Simulation summary

gas-phase reaction cyclo[CH(CH(CH3)2)CH2CH2CH(CH3)CH2CH2] → cyclo[CH(CH3)CH2CH2CHCH2CH2] + CH3CHCH3
functional: ωB97M(2)//PBE0-D3(BJ)
remark: not checked against measurements
molar reaction enthalpy at 298 K: 355.7 kJ/mol

gas-phase oxidative addition IrCp + SiH2Cl2 → Ir(SiH2Cl)CpCl
functional: PW6B95-D3(BJ)//ωB97X-D3(BJ)
remark: the same calculation in ωB97M-V missed its lab check on transition metals' reaction enthalpies; strong spin-orbit coupling is left out
ΔH of reaction at 298 K: -313.6 kJ/mol

gas-phase reaction ZrCl4 → ZrCl3 + Cl
functional: ωB97M(2)//PBE0-D3(BJ)
remark: not checked against measurements
molar reaction enthalpy at 298 K: 473.0 kJ/mol

gas-phase reaction Al(C2H5)2(CH3O) → Al(C2H5)2 + CH3O
functional: ωB97M-V//PBE0-D3(BJ)
remark: not checked against measurements
molar reaction enthalpy at 298 K: 487.3 kJ/mol

gas-phase reaction TiF3 → TiF2 + F
functional: CCSD(T)//PBE0-D3(BJ)
molar reaction enthalpy at 298 K: 624.0 kJ/mol

gas-phase reaction TaCl4 → TaCl3 + Cl
functional: rev-vdW-DF2//PBE0-D3(BJ)
remark: a ground state's spin is unsure
molar reaction enthalpy at 298 K: 429.4 kJ/mol

WOF$_{4}$ + CH$_{3}$OH → WO(CH$_{3}$O)F$_{3}$ + HF (gas-phase protonolysis)
functional: r2SCAN-D4//ωB97X-D3(BJ)
remark: the same calculation in ωB97M-V missed its lab check on transition metals' reaction enthalpies
ΔH of reaction at 298 K: 4.1 kJ/mol

CrO$_{2}$Cl$_{2}$ + Al(CH$_{3}$)$_{3}$ → CrO$_{2}$(CH$_{3}$)Cl + Al(CH$_{3}$)$_{2}$Cl (gas-phase ligand exchange)
functional: CCSD(T)//ωB97X-D3(BJ)
remark: not checked against measurements; a species has a lower, rearranged form
ΔH of reaction at 298 K: -98.6 kJ/mol